Computed values

transition-state theory on HSE06-D3(BJ)//r2SCAN+rVV10 run on amorphous HfO2 with 6.7 OH per nm², reaction O-H* + Hf(NMe2)4 → O-Hf(NMe2)3* + HNMe2 (Hf(NMe2)4 = tetrakis(dimethylamido)hafnium) at a full inhibitor layer of 1,2-ethanedithiol (bound by ethanedithiol + OH* → C2H5S2* + H2O; 3.3 per nm²), less one molecule per cell,, 1.19 nm² cell, gas at 10 Pa (remark: not checked against measurements; from a constrained structure, not a true saddle; one patch of a glass that a learned potential made; with estimated vibrations) finished: log10 of the net rate per site in s⁻¹ at 150 °C, ignoring competing reactions = 4.1, log10 of the net rate per site in s⁻¹ at 250 °C, ignoring competing reactions = 4.1, log10 of the net rate per site in s⁻¹ at 350 °C, ignoring competing reactions = 3.8